When a thin film exposing the (010) face of CaPb2Te3 (about 10 Å thick) is calculated with PBEsol, the unit-cell edge length a is 4.526 angstrom, the lattice constant b is 13.62 angstrom, the mean distance to the closest neighbouring atom is 3.113 angstrom and the thickness excluding van der Waals radii is 6.460 angstrom. We ran HSE06 on germanium at the phosphorus position (site 2 of 3) in In7P3AsSb3 (No. 8) (1 in 9) and found that its theoretical energy gap between occupied and unoccupied states is 0.000 eV. When CaPS3 (No. 12) is calculated with r2SCAN+D3(BJ) (remark: doubtful), the hole effective mass (harmonic mean over directions) is 1.363 m₀. We ran r2SCAN+D3(BJ)-ATM on a (0001) slab of Ag3ZnIn3 (No. 194) (8.9 Å film) and found that its surface energy γ is 0.90 J/m2. We ran HSE06 on SrMg3C8 (No. 8) and found that its theoretical VBM–CBM gap is 3.56 eV. When arsenic at the sulfur position in a sheet of Ga2SeS (1 in 8) is calculated with sX-LDA (remark: doubtful), the conduction band minimum below the vacuum level is 5.49 eV. We ran OFR2 on hafnium at the yttrium position (8-fold site) in Y5Ge3 (No. 193) (1 in 20) (remark: doubtful: it includes the strain energy of another functional's geometry) and found that its substitution energy E_sub is 0.78 eV. When a (1 1 0) slab of MgFeRhPt (No. 216) (6.4 Å film) is calculated with r²SCAN, the surface energy γ is 1.69 J/m2. When a two-dimensional crystal of VCl3 (No. 162) (2 layers) is calculated with rVV10, the N(E) within ~0.2 eV of EF is 0.954 states/eV per atom, the spin polarization near EF is 100 % and the maximum site-projected spin moment is 1.790 μ_B. We ran r²SCAN on the neutral palladium vacancy (site 4 of 7) in Pd13In3 (No. 38) (32-atom cell, Pd-rich) and found that its defect formation enthalpy ΔHf is 1.37 eV. We ran PBEsol on a (1 0 0) slab of Fe2Pd6Cu (No. 69) (7.8 Å film) and found that its WF is 4.94 eV. We ran r²SCAN on AlInB4N2Sb4 (No. 8) and found that its formation energy per atom is 0.05 eV per atom. We ran PBEsol on In3Al3PAs5 (R3) and found that its theoretical widest gap in the density of states around EF is 0.764 eV and its theoretical energy gap between occupied and unoccupied states is 0.764 eV. We ran HSE06 on a (1 0 0) slab of Sr5N2Se2 (No. 12) (11.5 Å film) and found that its mean distance to the closest neighbouring atom is 2.678 angstrom, its separation of the film's two opposite outermost atomic planes is 9.153 angstrom and its shortest interatomic contact is 2.450 angstrom. When the neutral calcium vacancy (site 1 of 2) in Ca4MgSe5 (No. 166) (30-atom cell, from the pure elements) is calculated with PBEsol, the defect formation enthalpy ΔHf is 6.64 eV. We ran HSE06 on a (1 0 0) slab of Zr2Rh2In (No. 127) (7.5 Å film) and found that its WF is 3.50 eV. We ran HSE06 on silver at the iridium position in Y2IrRh (No. 225) (1 in 8) and found that its N(E) within ~0.4 eV of EF is 0.361 states/eV per atom. When Ba4AsBr5 (Immm) is calculated with MACE-MPA-0+D3(BJ) (machine-learned potential), the bulk elastic modulus is 23 GPa. When ZrTiTa2Sn2Te12 (No. 1) is calculated with rev-vdW-DF2 (remark: doubtful: it includes the strain energy of another functional's geometry), the formation energy per atom is -0.40 eV per atom. We ran PBEsol on a (1 0 0) slab of Rb2TiCl4Br2 (No. 139) (7.1 Å film) and found that its surface energy γ is 0.08 J/m2. When a neutral Cs-on-K antisite in Cs2K2CdP2 (R-3m) (49-atom cell, from the pure elements) is calculated with r²SCAN, the defect formation enthalpy ΔHf is 0.02 eV. When indium at the magnesium position in Mg4CuGa (No. 97) (1 in 16) is calculated with r2SCAN+SOC, the substitution energy E_sub is -0.09 eV. We ran HSE06 on Rb2TeBr6 (No. 87) and found that its formation energy per atom is -1.17 eV per atom. We ran BLYP on the neutral iridium vacancy (site 1 of 2) in RuIr2Co (No. 119) (32-atom cell, from the pure elements) (remark: doubtful: it includes the strain energy of another functional's geometry) and found that its defect formation enthalpy ΔHf is 1.21 eV. We ran vdW-DF-cx on TaSi2 (No. 151) and found that its N(E) within ~0.4 eV of EF is 0.300 states/eV per atom. When magnesium at the silicon position in cubic V3Si (1 in 8) is calculated with r²SCAN, the N(E) within ~0.4 eV of EF is 1.154 states/eV per atom. We ran r2SCAN+D3(BJ) on lead at the bismuth position (6-fold site) in BiSbTe3 (No. 31) (1 in 8) and found that its theoretical widest gap in the density of states around EF is 0.563 eV and its theoretical energy gap between occupied and unoccupied states is 0.000 eV. When neutral interstitial hydrogen in Na2TlAs (No. 11) (32-atom cell, from the pure elements) is calculated with LDA (remark: doubtful: it includes the strain energy of another functional's geometry), the defect formation enthalpy ΔHf is 0.25 eV. When ruthenium at the silicon position in pyrite-type SiN2 (6.25% Ru) is calculated with LAK, the total magnetization of the cell is 2 μ_B and the maximum site-projected spin moment is 1.443 μ_B. We ran vdW-DF-cx on mercury at the gallium position (5-fold site) in CaPt4Ga6 (No. 187) (1 in 18) (remark: doubtful: it includes the strain energy of another functional's geometry) and found that its substitution energy E_sub is 0.41 eV. We ran MS2 on VCrIrSi (No. 216) (remark: doubtful: it includes the strain energy of another functional's geometry) and found that its formation energy per atom is -0.44 eV per atom. We ran HSE06 on Ta substituting for V in YVO4 (I41/amd) (25% Ta) and found that its unit-cell edge length a is 7.153 angstrom, its c-axis lattice parameter is 6.373 angstrom, its average nearest-neighbor distance at the 4-coordinate dopant site is 1.838 angstrom and its change in cell volume per atom is 2.603 %.